1. ordered Na0.5Li0.5TaO3 (R32): r2SCAN formation energy -2.89 eV/atom
2. In2GaAs3 (I-4m2): LDA formation energy -0.23 eV/atom